DFT results

H interstitial near the amorphous SiO2/amorphous InGaZnO4 interface, 6.0 Å into the amorphous SiO2 from interface 2, bonded to 1 O at charge +1, bonded to 1 Si at charge -1 | hybrid DFT (HSE06) (remark: one site in one model; its depth differs with its charge) | total spin magnetic moment (q = +1): 0.00 μB | distance from the H atom to its nearest bonded neighbor, O, in the +1 charge state: 0.973 Å | IAO charge of the H atom, charge state +1: 0.40 e
H interstitial near SiO2 on polar-face 4H-SiC, 4.6 Å into the 4H-SiC from interface 1, the Si face, (0001), of 4H-SiC against SiO2, bonded to 1 C + 1 Si at charge +1, bonded to 3 Si at charge -1 | hybrid DFT (HSE06) (remark: one site in one model) | total spin magnetic moment (q = +1): 0.00 μB | distance from the H atom to its nearest bonded neighbor, C, in the +1 charge state: 1.108 Å | IAO charge of the H atom, charge state +1: 0.13 e